LAK on r2SCAN geometries gives an O vacancy (charge +1; the missing O was bonded to 2 Ga and 1 Zn; nearest metals Ga at 1.8 Å, Ga at 1.8 Å, Zn at 2.1 Å, Zn at 2.9 Å and Zn at 3.6 Å) in amorphous InGaZnO$_{4}$ with a low mass density of 5.24 g cm⁻³ (remark: not checked against measurements; a learned potential made the glass; the structure isn't a minimum in HSE06; this form is never the stable one in HSE06) a root-mean-square width of the entire electron spin resonance spectrum arising from indium, gallium and hydrogen hyperfine interactions of 103.9 mT, a standard deviation of the complete electron paramagnetic resonance line shape from hyperfine coupling to all indium, gallium and hydrogen nuclei but the single largest contributor of 9.4 mT and a spin-density participation ratio normalised to a cell of about 170 atoms of 0.033.